With LAK on r2SCAN geometries, we obtain for a Zn atom (bonded to 4 O; 2.91 Å from the defect) at interstitial H (charge -1; as H on metal; nearest metals Ga at 1.6 Å, Zn at 2.2 Å, Ga at 2.5 Å, Zn at 2.9 Å and Zn at 3.0 Å) in amorphous Ga-Zn oxide (Ga:Zn = 1:1) (remark: such values missed their lab check; a learned potential made the glass; usually not the lowest form at this charge) a ⁶⁷Zn quadrupole coupling C_Q (eQV_zz/h) of 24.5 MHz. Calculations on the band of the symmetric C-H stretch of CH3 bonded to N (one mode per cell) at the reacting site after the step SiMe3(NMe2) → SiMe3* + NMe2* on bare hexagonal-structure La2O3(0001) slab (1.2 nm² cell) with r2SCAN+rVV10 (remark: not checked against measurements; the product may have lower forms) yield an IR intensity per cell with the field normal to the surface of 24 km/mol. Calculations on an unsupported (11-20) film with a thickness of 1 nm, made of Ni2Al3 (P-3m1, no. 164) (5 atomic layers) with RPBE on rescaled r2SCAN geometries (remark: not checked against measurements) yield a per-atom excess energy E_exc vs. bulk (0 K) of 0.264 eV atom⁻¹ and an excess energy normalized by the nominal surface area at 0 K of 1.52 J m-2. With RPBE, we obtain for Mn solute at the (11-24)[1-100] symmetrical tilt grain boundary in hcp Ru (one solute atom per 0.65 nm²) (remark: only its sign in r2SCAN was checked against measurements) a change in Griffith work of interfacial separation per solute atom (Rice-Wang, negative if embrittling), solute at the energetically preferred site on either fracture surface of -0.64 eV. Calculations on an In atom (bonded to 5 O; to 6 O without the defect; 2.49 Å from the defect) at an O vacancy (charge +2; the missing O was bonded to 2 In and 1 Ga; nearest metals Ga at 2.1 Å, In at 2.5 Å, In at 2.7 Å, In at 3.1 Å and In at 3.2 Å) in amorphous In-Ga oxide (In:Ga = 3:1) with HSE06 on r2SCAN geometries (remark: such values missed their lab check, which had only other elements; a learned potential made the glass) yield a ¹¹⁵In quadrupolar coupling constant C_Q of -293 MHz. Calculations on an O atom (of a hydroxyl; neighbours Zn at 1.99 Å (which has 4 O), In at 2.22 Å (4 O), Zn at 2.42 Å (5 O); H at 0.978 Å; 0.98 Å from the defect) at interstitial H (charge -1; as a hydroxyl; nearest metals Zn at 2.5 Å, In at 2.5 Å, Zn at 2.6 Å, In at 2.7 Å and Zn at 2.7 Å) in amorphous In-Zn oxide (In:Zn = 1:3) with HSE06 ΔSCF on r2SCAN geometries (remark: a learned potential made the glass; it may ionize in a larger cell; metals trap two of the electrons, and in HSE06 such forms are almost never as stable as charge +1; without the cell's charged background, about 0.2 eV higher per unit of positive charge) yield an O 1s core-level binding energy shift relative to the O average in the defect-free film of 0.30 eV. Calculations on a C atom (in C8H24HfN4; bonded to 3 H and N; C-N 1.44 Å; one of 6 alike) of reacted Hf(NMe2)4 (turned into C8H24ClHfN4 (with Cl from the slab, on Si)) on Si0.5Ge0.5(100)-(2×1) slab whose dimer atoms each carry one Cl (coverage 0.82 per nm²) with HSE06 ΔSCF on r2SCAN+rVV10 geometries (remark: its lab check passed, but had no case like this; one random arrangement of the alloy; other products may be lower) yield a C 1s binding energy (referenced to the vacuum level of the adsorbate-free surface, calibrated to one measured line) of 290.71 eV. Calculations on Tc on Hf's site in monoclinic HfO2 (P21/c) (charge 0, spin 3/2, about C1 symmetry, nucleus: O with 1 Tc at 1.97 Å and 2 Hf at 2.08 to 2.09 Å, 1.97 Å from the atom with the most spin) with r2SCAN on HSE06 geometries (remark: in a test radical the isotropic part was over 25% off the all-electron value) yield an isotropic ¹⁷O HFCC of -3.57 MHz and an electron–nuclear dipolar coupling constant T for ¹⁷O (A∥ = A_iso + 2T) of 2.65 MHz.